Simulation summary

We ran PBEsol ΔSCF on r2SCAN+rVV10 geometries on a Cl atom (bonded to 3 W of the surface; one of 2 alike) of reacted SOCl2 (split into S (on W), O (on W) and 2 × Cl (on W)) on W(110) (clean surface) (coverage 0.88 per nm²) (remark: not checked against measurements; other products may be lower) and found that its BE(Cl 2p3/2) + Φ(adsorbate-free surface) − BE(Cl 2p3/2, Cl bonded to S in SOCl₂ gas) is -1.83 eV.

We ran HSE06 ΔSCF on r2SCAN+rVV10 geometries on a Cl atom (in Cl5Si2; bonded to Si; Cl-Si 2.07 Å; one of 4 alike) of reacted Si2Cl6 (split into Cl5Si2 (on Ge) and Cl (on Ge)) on Ge(100)-p(2×2) (clean, buckled dimers) (coverage 0.78 per nm²) (remark: not checked against measurements; other products may be lower) and found that its Cl 2p3/2 binding energy shift relative to Cl bonded to Si in gas-phase Si₂Cl₆ is -1.99 eV.

When a Cl atom (in AlCl2; bonded to Al) of the adsorbed product of the step AlCl3 → AlCl2* + Cl* on Cu(111) (clean surface) (coverage 1.14 per nm²) is calculated with PBEsol ΔSCF on r2SCAN+rVV10 geometries (remark: not checked against measurements; the product may have lower forms), the BE(Cl 2p3/2) + Φ(adsorbate-free surface) − BE(Cl 2p3/2, Cl bonded to Al in AlCl₃ gas) is -2.90 eV.

When a Cl atom (in Cl2OW; bonded to W, and to Si and Co of the surface) of reacted WOCl4 (split into Cl2OW (on Co and Si), Cl (on Si) and Cl (on Co and Si)) on bare CoSi2(111), ending in a Si-Co-Si trilayer (coverage 0.91 per nm²) is calculated with PBEsol ΔSCF on r2SCAN+rVV10 geometries (remark: not checked against measurements; other products may be lower), the BE(Cl 2p3/2) + Φ(adsorbate-free surface) − BE(Cl 2p3/2, Cl bonded to W in WOCl₄ gas) is -1.60 eV.

When a Cl atom (in Cl3H2NTa; bonded to Ta; one of 3 alike) of the adsorbed product of the step N-TaCl4* + NH3 → N-TaCl3(NH2)* + HCl (earlier: TaCl5 binds at N-H and loses Cl as HCl) on β-Si3N4(0001) with 6.0 NH2 and 6.0 NH per nm² (coverage 0.67 per nm²) is calculated with r2SCAN ΔSCF on r2SCAN+rVV10 geometries (remark: not checked against measurements; the product may have lower forms), the Cl 2p3/2 BE shift from the 5-atom average of Cl bonded to Ta in gas-phase TaCl₅ is -3.50 eV, the initial-state term of the Cl 2p3/2 core-level binding-energy shift relative to Cl with an Ta neighbour in gaseous TaCl₅, averaged over 5 such atoms is -2.72 eV and the final-state part of the Cl 2p3/2 XPS binding-energy shift relative to Cl bonded to Ta in isolated TaCl₅, mean over 5 such atoms is -0.78 eV.

When a Cl atom (bonded to 3 Pd of the surface) of the adsorbed product of the step WCl5 → WCl4* + Cl* on Pd(111) (clean surface) (coverage 0.95 per nm²) is calculated with r2SCAN ΔSCF on r2SCAN+rVV10 geometries (remark: not checked against measurements; the product may have lower forms), the BE(Cl 2p3/2) + Φ(adsorbate-free surface) − BE(Cl 2p3/2, Cl bonded to H in HCl gas) is -4.15 eV, the Cl 2p3/2 BE shift, initial-state part (adsorbate-free surface WF added, reference: Cl bonded to H in gas-phase HCl) is 0.60 eV and the Cl 2p3/2 BE shift due to final-state effects, referenced to Cl bound to H in HCl vapor (WF of the adsorbate-free surface added to the BE) is -4.75 eV.

We ran HSE06 ΔSCF on r2SCAN+rVV10 geometries on a Cl atom (bonded to Zn of the surface; accepting 2 H bonds from S) of reacted HCl (split into Cl (on Zn) and H (on S)) on zinc-blende ZnS(110), with one H2S for each top Zn, a third of them split into SH and H (coverage 0.82 per nm²) (remark: not checked against measurements; the surface is metastable, as it has a lower form; other products may be lower) and found that its Cl 2p3/2 binding energy shift relative to Cl bonded to H in gas-phase HCl is -4.59 eV.

When a Cl atom (bonded to Ta, and to Zr of the surface; one of 2 alike) of intact adsorbed TaCl5 on clean (1̄11) face of ZrO₂ in the monoclinic phase (coverage 0.75 per nm²) is calculated with HSE06 ΔSCF on r2SCAN+rVV10 geometries (remark: not checked against measurements), the Cl 2p3/2 BE shift from the 5-atom average of Cl bonded to Ta in gas-phase TaCl₅ is -2.09 eV.

We ran HSE06 ΔSCF on r2SCAN+rVV10 geometries on a Cl atom (bonded to Si of the surface; one of 2 alike) of reacted WCl5 (split into Cl3W (on Si) and 2 × Cl (on Si)) on Si(100)-p(2×2) (clean, buckled dimers) (coverage 0.85 per nm²) (remark: not checked against measurements; other products may be lower) and found that its Cl 2p3/2 binding energy shift relative to Cl bonded to H in gas-phase HCl is -3.39 eV.

When a Cl atom (bonded to 3 Ru of the surface) of the adsorbed product of the step SiCl4 → SiCl3* + Cl* on bare Ru(0001) (coverage 0.99 per nm²) is calculated with r2SCAN ΔSCF on r2SCAN+rVV10 geometries (remark: not checked against measurements; the product may have lower forms), the BE(Cl 2p3/2) + Φ(adsorbate-free surface) − BE(Cl 2p3/2, Cl bonded to Si in SiCl₄ gas) is -2.82 eV, the Cl 2p3/2 BE shift, initial-state part (adsorbate-free surface WF added, reference: Cl bonded to Si in gas-phase SiCl₄) is 0.58 eV and the Cl 2p3/2 BE shift due to final-state effects, referenced to Cl bound to Si in SiCl₄ vapor (WF of the adsorbate-free surface added to the BE) is -3.40 eV.

When a Cl atom (bonded to Zr) of intact adsorbed ZrCl4 on bare monoclinic HfO2(001) (coverage 0.95 per nm²) is calculated with PBEsol ΔSCF on r2SCAN+rVV10 geometries (remark: not checked against measurements; the surface is metastable, as it has a lower form; partly dissociated, with a bond stretched by over 18%; a bond of the surface opens), the Cl 2p3/2 binding energy shift relative to Cl bonded to Zr in gas-phase ZrCl₄ is -2.25 eV.

When a Cl atom (in Cl2Mo; bonded to Mo, and to 3 Ta of the surface) of reacted MoCl5 (split into Cl2Mo (on Ta) and 3 × Cl (on Ta)) on bare θ-TaN(0001), ending in Ta (coverage 1.12 per nm²) is calculated with RPBE ΔSCF on r2SCAN+rVV10 geometries (remark: not checked against measurements; the surface is metastable, as it has a lower form; other products may be lower), the BE(Cl 2p3/2) + Φ(adsorbate-free surface) − BE(Cl 2p3/2, Cl bonded to H in HCl gas) is -1.73 eV.

When a Cl atom (in AlCl2; bonded to Al) of the adsorbed product of the step AlCl3 → AlCl2* + Cl* on Ta(110) (clean surface) (coverage 0.81 per nm²) is calculated with r2SCAN ΔSCF on r2SCAN+rVV10 geometries (remark: not checked against measurements; the product may have lower forms; a charge-transfer final state, so the main line may lie higher), the BE(Cl 2p3/2) + Φ(adsorbate-free surface) − BE(Cl 2p3/2, Cl bonded to Al in AlCl₃ gas) is -2.80 eV and the Cl 2p3/2 BE shift due to final-state effects, referenced to Cl bound to Al in AlCl₃ vapor (WF of the adsorbate-free surface added to the BE) is -2.22 eV.

When a Cl atom (bonded to W, and to Ti of the surface; Cl-W 2.41 Å, Cl-surface Ti 2.43 Å; one of 2 alike) of intact adsorbed WOCl4 on clean (100) surface of TiN (coverage 0.86 per nm²) is calculated with RPBE ΔSCF on r2SCAN+rVV10 geometries (remark: not checked against measurements), the BE(Cl 2p3/2) + Φ(adsorbate-free surface) − BE(Cl 2p3/2, Cl bonded to W in WOCl₄ gas) is -3.95 eV.

When a Cl atom (in Cl5Mo; bonded to Mo; accepting an H bond from O; one of 5 alike) of reacted MoCl5 (turned into Cl5HMoO (with OH from the slab, with no bond to the surface)) on hydroxylated α-Al2O3(0001), with 15.3 bridging OH per nm² (coverage 0.73 per nm²) is calculated with r2SCAN ΔSCF on r2SCAN+rVV10 geometries (remark: not checked against measurements; other products may be lower), the Cl 2p3/2 binding energy shift relative to Cl bonded to H in gas-phase HCl is -4.83 eV, the initial-state contribution to the Cl 2p3/2 core-level shift relative to Cl bonded to H in gas-phase HCl is -2.00 eV and the Cl 2p3/2 core-level shift minus its initial-state part, relative to Cl bonded to H in gas-phase HCl is -2.83 eV.

We ran r2SCAN ΔSCF on r2SCAN+rVV10 geometries on a Cl atom (bonded to Nb; Cl-Nb 2.28 Å; one of 2 alike) of intact adsorbed NbCl5 on Ir(111) with one fcc-bound O atom per four top-layer Ir atoms (2×2 periodicity) (coverage 0.98 per nm²) (remark: not checked against measurements; partly dissociated, with a bond stretched by over 18%; at best metastable, as a reacted form is lower; a bond of the surface opens) and found that its ΔEB(Cl 2p3/2) + Φ(adsorbate-free surface), relative to the average over 5 Cl bonded to Nb in gaseous NbCl₅ is -2.19 eV, its initial-state part of the Cl 2p3/2 shift (relative to Cl bonded to Nb in gaseous NbCl5, a mean over 5 such atoms, after adding the adsorbate-free surface's work function) is -0.60 eV and its final-state (screening) part of the Cl 2p3/2 shift (relative to Cl bonded to Nb in gaseous NbCl5, a mean over 5 such atoms, after adding the adsorbate-free surface's work function) is -1.59 eV.